Within r²SCAN+rVV10, Ti(OEt)4 adsorbed on bare Cu(111) (coverage 0.67 per nm², intact) is found to have a shortest adsorbate–surface O–Cu distance of 2.18 angstrom, a maximum adsorption-induced Ti–O bond length change of 0.037 angstrom and a maximum adsorption-induced C–O bond length change of 0.030 angstrom.